First-principles data

According to N12, a Pd dopant on a Rh site in InCoRhHf [I-4m2] (on 1 of 8 sublattice sites) has an average DOS within approximately ±0.4 eV of the Fermi level of 0.611 states/eV per atom, a spin polarisation in the vicinity of the Fermi level of 0.39 %, a net magnetic moment of the simulation cell (spin only) of 0.402 μB and a max. atomic spin moment ms of 0.963 μB.
According to DFT (PBEsol), a Sc dopant on an Y site (site 3 of 3) in Ag4Y3Mg [P4/mmm] (on 1 of 12 sublattice sites) has an average DOS within approximately ±0.4 eV of the Fermi level of 0.741 states/eV per atom.
According to DFT (r2SCAN), AlIn3N3As [Pm] has an average DOS within approximately ±0.4 eV of the Fermi level of 0.136 states/eV per atom.
At the DFT (PBEsol) level, Ti substituting for Nb in Ta5NbRh2 [P-4m2] (1 in 4) shows an average DOS within approximately ±0.4 eV of the Fermi level of 0.682 states/eV per atom.
According to r2SCAN+D3(BJ)-ATM+SOC, a Zn dopant on an Au site in CuAuBa2 [Pmc21] (on 1 of 8 sublattice sites) has an average DOS within approximately ±0.4 eV of the Fermi level of 0.671 states/eV per atom.
At the vdW-DF-cx level, VRh [P4/mmm] shows an average DOS within approximately ±0.4 eV of the Fermi level of 1.112 states/eV per atom.
According to hybrid DFT (HSE06), CaNiGa4 [Pmma] has an average DOS within approximately ±0.4 eV of the Fermi level of 0.255 states/eV per atom.
At the hybrid DFT (HSE06) level, Ca5Si2Bi [Fmmm] shows an average DOS within approximately ±0.4 eV of the Fermi level of 0.247 states/eV per atom.
At the MS-B86bl level, a Pt dopant on a Pd site in AgPdMgSr [R3m] (on 1 of 8 sublattice sites) shows an average DOS within approximately ±0.4 eV of the Fermi level of 0.376 states/eV per atom.
At the r2SCAN+rVV10+SOC level, an Al dopant on a Zn site in Zn2Pt3Ti2 [R-3m] (on 1 of 8 sublattice sites) shows an average DOS within approximately ±0.4 eV of the Fermi level of 0.522 states/eV per atom.
At the r2SCAN+rVV10 level, Sn2AlIn2Mg [Ibam] (remark: doubtful) shows an average DOS within approximately ±0.4 eV of the Fermi level of 0.302 states/eV per atom.
At the DFT (r2SCAN) level, a neutral vanadium antisite on the Ru site in RuMoVTa [P4mm] (supercell of 32 atoms) shows an average DOS within approximately ±0.4 eV of the Fermi level of 0.554 states/eV per atom.
According to optB88-vdW, a neutral Sr vacancy in Sr2Zr2Sb2OF2 [I4/mmm] (36-atom cell) has an average DOS within approximately ±0.4 eV of the Fermi level of 0.307 states/eV per atom.
According to DFT (PBEsol), a S dopant on a N site (next to 6 Ta) in Nb4Ta2C3N3 [P-3m1] (on 1 of 12 sublattice sites) has an average DOS within approximately ±0.4 eV of the Fermi level of 0.339 states/eV per atom.
According to r2SCAN+SOC, a neutral Sb vacancy in Ga2Ba5Sb [Fmmm] (supercell of 32 atoms) has an average DOS within approximately ±0.4 eV of the Fermi level of 0.918 states/eV per atom.
At the MS1 level, neutral B in an interstitial position in Al5Ag [P3m1] (supercell of 48 atoms) shows an average DOS within approximately ±0.4 eV of the Fermi level of 0.355 states/eV per atom.
At the DFT (r2SCAN) level, Al4RhRu [Cmmm] shows an average DOS within approximately ±0.4 eV of the Fermi level of 0.412 states/eV per atom and a mixing energy relative to RuAl2 and RhAl2 in the I4/mmm structure of 35.53 meV atom⁻¹.
At the hybrid DFT (HSE06) level, a neutral Hf antisite on the Rh site (site 1 of 2) in Rh6NbHf [P4/mmm] (supercell of 32 atoms) shows an average DOS within approximately ±0.4 eV of the Fermi level of 0.448 states/eV per atom.
According to DFT (r2SCAN), ordered AmAs0.5P0.5 [P4/mmm] has an average DOS within approximately ±0.4 eV of the Fermi level of 2.139 states/eV per atom, a spin polarisation in the vicinity of the Fermi level of 93.66 %, a modulus of rigidity (Hill average) of 44.49 GPa, an isotropic Young's modulus in the Voigt–Reuss–Hill (VRH) scheme of 108.6 GPa, a max. atomic spin moment ms of 6.008 μB and a mixing energy relative to AmP and AmAs in the Fm-3m structure of 11.22 meV atom⁻¹.
According to DFT (r2SCAN), Nb24Te7Br [R3] (near configuration) has an average DOS within approximately ±0.4 eV of the Fermi level of 0.531 states/eV per atom.
At the DFT (PBEsol) level, ordered Ta0.5Nb0.5Ru2Rh [Pmm2] shows an average DOS within approximately ±0.4 eV of the Fermi level of 0.935 states/eV per atom.
At the DFT (r2SCAN) level, O substituting for N in Zr4AlN2 [Cmcm] (1 in 8) shows an average DOS within approximately ±0.4 eV of the Fermi level of 0.409 states/eV per atom.
According to DFT (r2SCAN), an In dopant on a Si site in AlCo2Si2 [P-3m1] (on 1 of 18 sublattice sites) has an average DOS within approximately ±0.4 eV of the Fermi level of 0.366 states/eV per atom.
According to TM, MgYGe [I4/mmm] has an average DOS within approximately ±0.4 eV of the Fermi level of 0.352 states/eV per atom.
At the DFT (PBEsol) level, ordered Ba0.375Ca0.125Sr0.5Cd [R3m] shows an average DOS within approximately ±0.4 eV of the Fermi level of 0.882 states/eV per atom, a modulus of rigidity (Hill average) of 9.55 GPa, an isotropic Young's modulus in the Voigt–Reuss–Hill (VRH) scheme of 23.86 GPa, an elastic constant C11 of 47.69 GPa, an elastic constant C12 of 16.83 GPa and an elastic constant C13 of 9.74 GPa.
At the hybrid DFT (HSE06) level, N substituting for C (site 4 of 6) in Sn3Si5C6Ge2 [P1] (1 in 12) shows an average DOS within approximately ±0.4 eV of the Fermi level of 0.074 states/eV per atom.
According to hybrid DFT (HSE06), a neutral Hf vacancy in Bi2MnHf3Sc3 [P-62m] (supercell of 27 atoms) has an average DOS within approximately ±0.4 eV of the Fermi level of 0.458 states/eV per atom, a spin polarisation in the vicinity of the Fermi level of 32.01 %, a net magnetic moment of the simulation cell (spin only) of 4.094 μB and a max. atomic spin moment ms of 3.425 μB.
At the rev-vdW-DF2 level, NbW3Se5Te3 [Cm] shows an average DOS within approximately ±0.4 eV of the Fermi level of 0.443 states/eV per atom.
At the DFT (PBEsol) level, SnPtTe [Pca21] shows an average DOS within approximately ±0.4 eV of the Fermi level of 0.149 states/eV per atom.
According to MN15-L, a neutral Bi vacancy in BiSc2Te [R-3m] (supercell of 28 atoms) has an average DOS within approximately ±0.4 eV of the Fermi level of 0.569 states/eV per atom.
At the r2SCAN+SOC level, a Cu dopant on a Zn site in Zn2AgZr [P4/mmm] (on 1 of 16 sublattice sites) shows an average DOS within approximately ±0.4 eV of the Fermi level of 0.538 states/eV per atom.
According to r2SCAN+SOC, a neutral Mo antisite on the Hf site in Mo4Hf2CN5 [C2] (supercell of 36 atoms) has an average DOS within approximately ±0.4 eV of the Fermi level of 0.345 states/eV per atom.